Simulation summary

formula; system; method; remark; result
bare TiN(100); inhibitor layer of trichloro(propyl)silane (bound by Si(nPr)Cl3 → SiC3H7Cl2* + Cl*), 1.78 nm² cell; r2SCAN+rVV10; "this method missed its lab check on layers' densities and losses; its electronic state is in doubt"; saturation coverage θ_sat (filled until no sites remain or further molecules gain over 0.6 eV less than the first) 1.7 molecules per nm²
bare Mo(110); inhibitor layer of benzotriazole (bound by benzotriazole → C6H5N3*), 1.54 nm² cell; rev-vdW-DF2//r2SCAN+rVV10; "r2SCAN+rVV10 missed its lab check on layers' densities and losses; sensitive to the site"; saturation coverage θ_sat (filled until no sites remain or further molecules gain over 2.2 eV less than the first) 2.0 molecules per nm²
dried amorphous SiO2, with strained, exposed Si and 1.4 free OH per nm²; inhibitor layer of butanethiol (bound by BuSH → C4H9S* + H*, opening a bond of the surface), 1.45 nm² cell; rev-vdW-DF2//r2SCAN+rVV10; "r2SCAN+rVV10 missed its lab check on layers' densities and losses; one more molecule would fit; one patch of a glass that a learned potential made; sensitive to the site; the slab has a lower form"; saturation coverage θ_sat (filled until no sites remain or further molecules gain over 1.3 eV less than the first) 1.4 molecules per nm²
Si(100)-(2×1):H with one H per dimer atom; inhibitor layer of acetylacetone (enol) (bound by Hacac + H* → C5H7O2* + H2), 1.18 nm² surface unit cell; HSE06-D3(BJ)//r2SCAN+rVV10; "r2SCAN+rVV10 missed its lab check on layers' densities and losses; this layer may not form"; saturation coverage θ_sat (filled until no sites remain or further molecules gain over 0.5 eV less than the first) 3.4 molecules per nm²
amorphous HfO2 surface with an OH density of 6.7 nm⁻²; inhibitor layer of pyrrole (bound by pyrrole + OH* → C4H4N* + H2O), 1.19 nm² surface unit cell; ωB97M-V//r2SCAN+rVV10; "r2SCAN+rVV10 missed its lab check on layers' densities and losses; one patch of a glass that a learned potential made; the full layer is unfavourable at 200 °C and 100 Pa"; saturation coverage θ_sat (filled until no sites remain or further molecules gain over 0.5 eV less than the first) 3.3 molecules per nm²
bare tungsten(110); inhibitor layer of acetylacetone (enol) (bound by Hacac → C5H7O2* + ½ H2), 1.48 nm² surface unit cell; rev-vdW-DF2//r2SCAN+rVV10; "r2SCAN+rVV10 missed its lab check on layers' densities and losses; this form may be reached only by further steps"; saturation coverage θ_sat (filled until no sites remain or further molecules gain over 2.0 eV less than the first) 2.7 molecules per nm²
bare ruthenium(0001); inhibitor layer of benzotriazole (bound by benzotriazole → C6H5N3*), 1.57 nm² surface unit cell; RPBE//r2SCAN+rVV10; r2SCAN+rVV10 missed its lab check on layers' densities and losses; saturation coverage θ_sat (filled until no sites remain or further molecules gain over 2.1 eV less than the first) 2.5 molecules per nm²
a-Si3N4 with an areal density of 4.3 per nm² for NH2 and 4.3 per nm² for NH; inhibitor layer of CF3COOH (bound by CF3COOH + NH2* → C2O2F3* + NH3), 1.16 nm² surface unit cell; HSE06-D3(BJ)//r2SCAN+rVV10; "r2SCAN+rVV10 missed its lab check on layers' densities and losses; one patch of a glass that a learned potential made; the slab has a lower form"; saturation coverage θ_sat (filled until no sites remain or further molecules gain over 0.7 eV less than the first) 3.4 molecules per nm²